DFT results

Compound  Symmetry  Functional  Remark  Magnetic moment per atom [μ_B/atom]
Li$_4$PdSn  Cmcm, orthorhombic  r²SCAN  -  0.00
CaNi$_2$Si  P6$_3$/mmc, hexagonal  DFT-LDA  -  0.00
CaMg$_8$Cu$_4$  I4/mmm, tetragonal  r2SCAN+rVV10  -  0.00
AlSiCN  Pmn2$_1$, orthorhombic  r2SCAN+rVV10  -  0.00
Ti6GaSb  Pm-3  r²SCAN  -  0.00
Fe$_4$O$_5$  Cmcm, orthorhombic  r²SCAN  the magnetic order is undecided  0.49
SrSiN2  P21/c  HSE  -  0.00
Y$_3$Co$_4$  Immm, orthorhombic  r²SCAN  -  0.00
Ta4ZnB  P4/nbm  r²SCAN  -  0.00
Ga$_{15}$AlN$_{16}$  Im$\bar{3}$m, cubic  r2SCANh  -  0.00
Gd3YO6  Ia-3  HSE  -  0.00
Mg$_3$Pt$_2$Ga  Fd$\bar{3}$m, cubic  r²SCAN  -  0.00
Mg$_4$Al$_3$Ru(HPO$_4$)$_4$(PO$_4$)$_4$·8H$_2$O  P1, triclinic  r²SCAN  the magnetic order is undecided  0.01
Ta$_2$Co  I4/mcm, tetragonal  r2SCAN+rVV10  -  0.00
Sr$_3$HfO$_5$  I4/mcm, tetragonal  r2SCANh  -  0.00
Bi4RhGe5O18  P1  r²SCAN  the magnetic order is undecided  0.04